DFT-HSE06 run on Cs2La2OSe3 (space group No. 156) finished: ΔE_f = -2.1 eV per atom
HSE06+D3(BJ) run on titanium disulphide (space group No. 205) (remark: doubtful: it includes the strain energy of another functional's geometry) finished: ΔE_f = -1.2 eV per atom [measured: TiS2 (α, P-3m1): formation enthalpy = -97.3 kcal/mol (298 K)]